Simulation summary

With TASK, we obtain for Rb2SeCl6 (Fm-3m, No. 225) an electron band mass of 0.84 mₑ.